formula; system; theory; remark; result
clean amorphous HfO2; Mo(CO)6 adsorbed, 1.19 nm² cell; r2SCAN+rVV10; one patch of a glass that a learned potential made; molecular adsorption energy, E(surface + molecule) − E(surface) − E(molecule) -1.18 eV
(111) face of TiN with a complete NH adlayer in the bulk-continuation nitrogen sites; reaction N-H* + MoF6 → N-MoF5* + HF, 0.93 nm² cell; optB88-vdW//r2SCAN+rVV10; not checked against measurements; "adsorbed-product state energy with respect to the isolated reactants -1.71 eV; overall reaction energy, separated reactants to separated products -1.14 eV; energy of desorption of the volatile product 0.57 eV"
bare Ru(0001); "reaction RuO4 → RuO3* + O* at a full inhibitor layer of butanoic acid (bound by nPrCOOH → C4H7O2* + ½ H2; 6.3 per nm²), 1.57 nm² cell"; rev-vdW-DF2//r2SCAN+rVV10; "not checked against measurements; from a constrained structure, not a true saddle; the inhibitors move aside, over an unknown barrier; the top may be a constrained point on the way into the layer"; "saddle-point energy relative to the isolated reactants 1.91 eV; shift of the transition-state energy by the inhibitor, inhibited less uninhibited surface, each at its best site 6.45 eV"
bare (111) face of copper; "reaction Hf(OiPr)4 → C12H27HfO4* + H* (by C-H scission; Hf(OiPr)4 = tetraisopropoxohafnium) at a full inhibitor layer of acetic acid (bound by AcOH → C2H3O2* + ½ H2; 6.7 per nm²), 1.48 nm² cell, gas at 10 Pa"; transition-state theory on r2SCAN+rVV10; "not checked against measurements; a product has no bond to the surface, and might desorb; the inhibitors move aside, over an unknown barrier; with estimated vibrations"; log10 of the back-reaction rate constant in s⁻¹ at 250 °C 5.9
bare (110) face of molybdenum; "H2 adsorbed on a full inhibitor layer of C6H6 (bound by C6H6 → C6H5* + ½ H2; 2.6 per nm²), 1.54 nm² cell"; r2SCAN+rVV10; -; "difference in cell dipole moment, after minus before adsorption (positive if its positive end points outward) 0.00 e Å; ΔWF upon adsorption 0.00 eV; zero-point correction to the adsorption energy, ΔE_ZPE 0.06 eV; harmonic adsorption entropy at 250 °C and 1 bar -80 J/(mol K)"
a-Al2O3 with a surface OH coverage of 7.2 per nm²; "reaction O-H* + MoO2Cl2 → O-MoO2Cl* + HCl at a full inhibitor layer of (dimethylamino)dimethyl(3,3,3-trifluoropropyl)silane (bound by SiMe2(C2H4CF3)(NMe2) + H* → SiC5H10F3* + C2H7N; 1.8 per nm²), less one molecule per cell,, 1.11 nm² cell"; r2SCAN+rVV10; "one patch of a glass that a learned potential made; the slab has a lower form"; "reacting H–Cl bond distance at the saddle point 1.46 Å; reacting Mo–O bond distance at the saddle point 1.88 Å; reacting O–H bond distance at the saddle point 1.32 Å; reacting Mo–Cl bond distance at the saddle point 2.89 Å"
bare (110) face of tungsten; "reaction [C3H5O]* + Hf(NMe2)4 → NMe2* + [C3H5O]Hf(NMe2)3 (Hf(NMe2)4 = tetrakis(dimethylamido)hafnium) at a full inhibitor layer of acetone (bound by acetone → C3H5O* + ½ H2; 4.7 per nm²), 1.48 nm² cell, gas at 10 Pa"; transition-state theory on rev-vdW-DF2//r2SCAN+rVV10; "not checked against measurements; with estimated vibrations"; "Arrhenius activation energy referenced to the adsorbed state at 250 °C 1.86 eV; decadic logarithm of the rate coefficient in s⁻¹ for reaction out of the adsorbed state at 250 °C -9.4; log10 of the back-reaction rate constant in s⁻¹ at 250 °C -0.8; base-10 logarithm of the reactive sticking coefficient, 250 °C -23.2"
Si(100)-2×1 fully covered by H–Si–Si–OH dimers with the same orientation along the row; tricarbonyl(trimethylenemethane)ruthenium adsorbed, 1.18 nm² cell; rev-vdW-DF2//r2SCAN+rVV10; not checked against measurements; molecular adsorption energy, E(surface + molecule) − E(surface) − E(molecule) -0.51 eV
α-cristobalite SiO2(101) with 4.9 single silanols per nm²; "MoCl5 adsorbed on a full inhibitor layer of (dimethylamino)trimethylsilane (bound by SiMe3(NMe2) + H* → SiC3H9* + C2H7N; 2.5 per nm²), less one molecule per cell,, 1.63 nm² cell"; transition-state theory on rev-vdW-DF2//r2SCAN+rVV10; "not checked against measurements; with estimated vibrations"; "k_B T² d ln k_des/dT for molecular desorption at 400 °C 0.54 eV; lg(k_des/s⁻¹), molecular desorption, T = 250 °C 11.3; lg(k_des/s⁻¹), molecular desorption, T = 400 °C 12.5; lg(k_des/s⁻¹), molecular desorption, T = 550 °C 13.2"
clean distorted cubic-phase TaN(100); "reaction Ru(dmbd)(CO)3 → C9H9O3Ru* + H* (by C-H scission, with the H going to the surface's N; Ru(dmbd)(CO)3 = tricarbonyl(2,3-dimethylbutadiene)ruthenium), 1.54 nm² cell"; RPBE//r2SCAN+rVV10; "r2SCAN+rVV10 missed its lab check on barriers; a structure isn't fully relaxed; includes a rearrangement of the surface; its electronic state is in doubt; the adsorbed molecule has a nearly broken bond; the ideal slab's distortion is peculiar to this cell"; activation energy E_a referenced to the adsorbed state 2.03 eV
dimerized (100) face of Si0.5Ge0.5 (2×1 reconstruction, every dimer atom singly H-terminated); MoCl5 adsorbed, 1.22 nm² cell; transition-state theory on optB88-vdW//r2SCAN+rVV10; "not checked against measurements; one random arrangement of the alloy"; "k_B T² d ln k_des/dT for molecular desorption at 250 °C 0.89 eV; lg(k_des/s⁻¹), molecular desorption, T = 150 °C 6.0; lg(k_des/s⁻¹), molecular desorption, T = 250 °C 8.1; lg(k_des/s⁻¹), molecular desorption, T = 350 °C 9.4; lg(k_des/s⁻¹), molecular desorption, T = 450 °C 10.4"
disordered RuO2 layer on Ru(0001), with 3.8 OH per nm² (a model of ruthenium's native oxide); "reaction [C2H3O2]* + Ru(EtCp)2 → EtCp* + [C2H3O2]Ru(EtCp)* (Ru(EtCp)2 = bis(ethylcyclopentadienyl)ruthenium) at a full inhibitor layer of acetic acid (bound by AcOH + OH* → C2H3O2* + H2O; 3.8 per nm²), less one molecule per cell,, 1.57 nm² cell, gas at 10 Pa"; transition-state theory on r2SCAN+rVV10; "not checked against measurements; a product has no bond to the surface, and might desorb; from a constrained structure, not a true saddle; one patch of a glass that a learned potential made; the product can fall back, so it assumes a further step that takes 1 s; the reference layer relaxed to a lower form; with estimated vibrations"; "log10 of net reaction events per site per second at 150 °C, disregarding competing reactions -30.6; log10 of net reaction events per site per second at 250 °C, disregarding competing reactions -27.6; log10 of net reaction events per site per second at 350 °C, disregarding competing reactions -25.5"
β-Si3N4(0001) covered with Cl (6.0 nm⁻²) and NH (6.0 nm⁻²); reaction Ru(dmbd)(CO)3 → Ru(dmbd)(CO)2* + CO (Ru(dmbd)(CO)3 = tricarbonyl(2,3-dimethylbutadiene)ruthenium), 1.50 nm² cell; optB88-vdW//r2SCAN+rVV10; not checked against measurements; "adsorbed-product state energy with respect to the isolated reactants 0.83 eV; overall reaction energy, separated reactants to separated products 0.99 eV; energy of desorption of the volatile product 0.17 eV"
model native oxide of Mo: a-MoO3, 4.1 OH nm⁻²; "reaction O-H* + Ru(EtCp)2 → O-Ru(EtCp)* + EtCpH (Ru(EtCp)2 = bis(ethylcyclopentadienyl)ruthenium) at a full inhibitor layer of acetic acid (bound by AcOH + OH* → C2H3O2* + H2O; 4.1 per nm²), less one molecule per cell,, 1.46 nm² cell, gas at 10 Pa"; transition-state theory on optB88-vdW//r2SCAN+rVV10; "not checked against measurements; one patch of a glass that a learned potential made; the reference layer relaxed to a lower form; with estimated vibrations"; "E_a,des of the gaseous product at 250 °C (Arrhenius) 1.50 eV; log10 k in s⁻¹ for the product desorption step at 250 °C 4.3"
CoSi2(111) terminating in a Si-Co-Si sandwich layer, without adsorbates; "reaction Hf(NMe2)4 → Hf(NMe2)3* + NMe2* (Hf(NMe2)4 = tetrakis(dimethylamido)hafnium) at a full inhibitor layer of (dimethylamino)trimethylsilane (bound by SiMe3(NMe2) → SiC5H14N* + H*; 2.7 per nm²), 1.10 nm² cell, gas at 10 Pa"; transition-state theory on r2SCAN+rVV10; "not checked against measurements; a surface atom is drawn up, over an unknown barrier; from a constrained structure, not a true saddle; with estimated vibrations"; "Arrhenius activation energy referenced to the adsorbed state at 250 °C 3.93 eV; log10 A (s⁻¹), reaction from the adsorbed state, 250 °C 7.4; decadic logarithm of the rate coefficient in s⁻¹ for reaction out of the adsorbed state at 250 °C -30.5; base-10 logarithm of the reactive sticking coefficient, 250 °C -43.4"